methyl-terminated amorphous SiO2 with residual OH (2.8 Si-CH3 and 1.4 OH per nm²), a model of SiOCH, reaction butanal → C4H8O(CH3)* (in which the surface's Si-C bond parts, with what it took from the surface in brackets), A = 1.45 nm² per cell; optB88-vdW//r2SCAN+rVV10 (remark: r2SCAN+rVV10 missed its lab check on barriers; one patch of a glass that a learned potential made; the slab may have a lower form); transition-state energy relative to the adsorbed state: 2.83 eV; ETS − E(separated reactants): 1.82 eV